DFT results

crystal & space group & theory & formation energy relative to the convex hull [meV per atom] & cohesive energy per atom [eV/atom] & density [g/cm³] \\
\hline
ZrNbO$_{4}$ (zirconium niobium oxide) & C2/m, No. 12 & r2SCAN & 110 & 7.07 & 4.90 \\